Simulation summary

Within r2SCAN, LaCo₂Sn₂ (C2/m) is found to have a plasma frequency of 1.96 eV, a rms Fermi velocity of 2.46 ×10⁵ m/s, a resistivity times mean free path of 34.4 ×10⁻¹⁶ Ω m², a lowest plasma frequency of 1.41 eV, a highest plasma frequency of 2.56 eV and a resistivity times mean free path along best axis of 21.9 ×10⁻¹⁶ Ω m².
Ca2Cu3Ga2 (C2/m) was studied in r2SCAN, where its interband ε2 (3 eV) equals 7.3 and its interband ε2 (5 eV) equals 5.4.
CeAuZn (Pnma) was studied in r2SCAN, where its states at Fermi level with spin-orbit coupling equals 0.59 per eV per atom.
ScMgIn (P6₃/mmc) was studied in r2SCAN, where its bulk modulus equals 63 GPa.
CaLaY2Se4 (P2/m) was studied in r²SCAN+rVV10, where its field gradient Vzz (Ca) equals -0.16 ×10²¹ V/m², its field gradient's asymmetry (Ca) equals 0.43, its quadrupole coupling size (Ca) equals 0.159 MHz, its highest NQR line (Ca) equals 0.033 MHz, its field gradient Vzz (La) equals -0.86 ×10²¹ V/m² and its field gradient's asymmetry (La) equals 0.30.
Within r²SCAN+rVV10, Ag3ZrCl7 (Cm) is found to have a hole mass (along c) of 2.4 m_e, a hole mass (along b) of 2.9 m_e and a hole mass (normal to the bc plane) of 21 m_e.
Within r2SCAN, Ca₃Zn₈In (R3m) is found to have a shear modulus of 19.1 GPa, a Young's modulus of 51.3 GPa, a Poisson ratio of 0.35, a density of 5.52 g/cm³, a hydrostatic bulk modulus of 55.6 GPa and a universal anisotropy index of 2.1.
VCo2Ga3 (P4/mmm) was studied in r2SCAN, where its electrons per atom (filled shells, V 3d) equals 4.0, its band centre from the Fermi level (filled shells, V 3d) equals -1.67 eV, its electrons per atom (filled shells, Co 3d) equals 8.0, its band centre from the Fermi level (filled shells, Co 3d) equals -1.76 eV, its electrons per atom (filled shells, Ga 4s) equals 1.0 and its band centre from the Fermi level (filled shells, Ga 4s) equals -7.55 eV.
C₁₄H₈Br₂F₂O₂ (P2₁/c) was studied in HSE06, where its calculated band gap equals 4.88 eV.
K₂MgHfTe₄ (P2/m) was studied in r²SCAN+rVV10 shifted to the HSE06 gap, where its refractive index at long wavelengths equals 2.78, its electronic permittivity equals 7.74, its refractive index at 589 nm equals 3.42, its birefringence at long wavelengths equals 0.462, its birefringence at 589 nm equals 0.925 and its onset of direct absorption at 1 per μm equals 1.06 eV.
Ca3NiGa3 (C2/m) was studied in r2SCAN, where its permittivity at 633 nm (ε1) equals -7.0 and its permittivity at 633 nm (ε2) equals 15.
Within r2SCAN, CuZnRuO₄ (Imma) is found to have a log moment slope with log volume of 0.47 and a hydrostatic bulk modulus of 168 GPa.